We ran DFT-HSE06 on tetragonal MoNb3W4 [P4/mmm] and found that its calculated band gap is 0.0 eV.
When Co2TiSi2 [I4/mmm] (on the lattice of Co2HfSi2) is calculated with DFT-HSE06, the calculated band gap is 0.0 eV.